DFT results

Within r2SCAN on r2SCAN+rVV10 geometries, a surface Ge atom (bonded to H and 2 Si, and to C of the adsorbate; 1.4 Å below the adsorbate-free surface's top heavy atom) beside reacted C2H4 (inserted into a surface Ge-Si bond) on Si$_{0.5}$Ge$_{0.5}$(100) surface with OH bound to the Si atom and H to the Ge atom of each dimer, on alternating sides of the row (at a coverage of 0.82/nm²) (remark: one random arrangement of the alloy; other products may be lower) is found to have a Bader atomic charge q(Ge) in the electronic ground state of 0.47 e and a Q$_{Bader}$ of Ge (final state, incl. core-hole charge) of -0.01 e. interstitially incorporated Ge in amorphous Zr$_{41}$Si$_{11}$N$_{48}$ (inserted into the largest voids, then relaxed, average over sites) was studied in r2SCAN (remark: a learned potential made the glass), where its q$_{Bader}$(Ge) at the energy minimum equals -1.07 e, its volume of the Bader basin of Ge at its resting site equals 25.7 Å3, its magnetic moment of Ge at its equilibrium site equals 0 μ_B and its separation of the germanium atom from its closest neighbor in the relaxed state equals 2.37 Å. Within r2SCAN, Ge_Ta substitutional defect in amorphous TaC (site average) (remark: a learned potential made the glass) is found to have a QTAIM charge of Ge of 0.42 e, a Bader region volume of the Ge atom of 15.1 Å3, an atomic magnetic moment of Ge of 0 μ_B and a d$_{min}$(Ge–X), X = any neighbouring atom of 2.03 Å. A substitutional Au atom (AuGe) in diamond-cubic Ge (at the measured lattice, charge -1, atom: Ge with 3 Ge at 2.42 to 2.45 Å and 1 Au at 2.43 Å, 2.4 Å from the defect) was studied in r2SCAN (remark: the ground state's spin is unsure), where its ground-state q$_{Bader}$(Ge) equals 0.13 e and its shift in the QTAIM atomic charge of Ge from its value in the defect-free crystal equals 0.13 e. a single Ge impurity atom in H-free SiOC glass with 9% C (q = 0, ensemble mean over amorphous models, lowest-energy site in each) was studied in r2SCAN (remark: the glass is a bond-switching model), where its QTAIM charge of Ge equals 0.94 e and its total magnetic moment equals 0.0 μ_B. Within r2SCAN, Ge diffusion via vacancies in Pd$_{2}$Si in #189 (Pd-site substitutional–vacancy pair, vacancy also on the Pd site) is found to have a net Bader charge of the Ge atom in the transition state of 0.43 e, a transition-state germanium magnetic moment of 0 μ_B, a V$_{rel}$ (saddle point) of 8.7 Å3, a shortest Ge-Pd interatomic distance at the saddle point of 2.35 Å and a shortest Ge-Si interatomic distance at the saddle point of 2.73 Å. interstitially incorporated Ge in amorphous Ni$_{50}$Ta$_{50}$ (inserted into the largest voids, then relaxed, average over sites) was studied in r2SCAN (remark: a learned potential made the glass), where its QTAIM charge of Ge at the saddle point of the hop with the smallest migration barrier equals -0.68 e, its Bader volume of Ge at the transition state of the easiest hop equals 16.0 Å3, its magnetic moment of Ge at the saddle point of the lowest-barrier hop equals 0 μ_B and its distance between Ge and the closest neighboring atom at the saddle point of the lowest-barrier jump equals 2.31 Å. A Ge atom (bonded to 2 Cl, and to 3 Cu of the surface) of intact adsorbed GeCl2 on bare Cu(111) (coverage 1.14 per nm²) was studied in r2SCAN on r2SCAN+rVV10 geometries (remark: at best metastable, as a reacted form is lower), where its Bader atomic charge q(Ge) in the electronic ground state equals 0.73 e, its Q$_{Bader}$ of Ge (final state, incl. core-hole charge) equals 0.57 e and its ΔN$_{Bader}$ of the adsorbate (core-hole state minus ground state, overestimates charge transfer) equals 1.04. A Ge atom (in Cl2Ge; bonded to 2 Cl, and to Ta of the surface) of reacted GeCl4 (split into Cl2Ge (on Ta) and 2 × Cl (on Ta)) on clean cubic TaN(100) in a distorted geometry (at a coverage of 0.65/nm²) was studied in r2SCAN on r2SCAN+rVV10 geometries (remark: the thin slab distorts; the surface is metastable, as it has a lower form; other products may be lower), where its Bader atomic charge q(Ge) in the electronic ground state equals 0.46 e, its Q$_{Bader}$ of Ge (final state, incl. core-hole charge) equals 0.34 e and its ΔN$_{Bader}$ of the adsorbate (core-hole state minus ground state, overestimates charge transfer) equals 0.98. Ge diffusion via vacancies in Si$_{2}$Zr in #63 (replacing Si, paired with a vacancy on the Si sublattice, axis lengths c < a < b) was studied in r2SCAN, where its germanium Bader net charge in the minimum-energy state equals -1.14 e, its magnetic moment of Ge in the lowest-energy state equals 0 μ_B, its ΔV$_{rel}$ (ground state) equals -3.1 Å3, its shortest Ge–Si interatomic distance in the most stable configuration equals 2.40 Å and its shortest Ge–Zr interatomic distance in the most stable configuration equals 2.72 Å. Within r2SCAN, Ge_Ru substitutional defect in amorphous Ru$_{37}$Ta$_{37}$N$_{26}$ (site average) (remark: a learned potential made the glass) is found to have a QTAIM charge of Ge of -0.34 e, a Bader region volume of the Ge atom of 15.7 Å3, an atomic magnetic moment of Ge of 0 μ_B and a d$_{min}$(Ge–X), X = any neighbouring atom of 2.50 Å. Ge diffusion via vacancies in RuSi in #221 (Ru-site substitutional–vacancy pair, vacancy also on the Ru site) was studied in r2SCAN, where its net Bader charge of the Ge atom in the transition state equals -0.39 e, its transition-state germanium magnetic moment equals 0 μ_B, its V$_{rel}$ (saddle point) equals 9.5 Å3, its shortest Ge-Si interatomic distance at the saddle point equals 2.26 Å and its shortest Ge-Ru interatomic distance at the saddle point equals 2.55 Å.